## Ba2Au3Sn4Ge in P-4m2, neutral vacant Sn site (Va_Sn) (site 1 of 3), 30-atom supercell
PBEsol results
DOS within ~0.4 eV of E_F: 0.389 states/eV per atom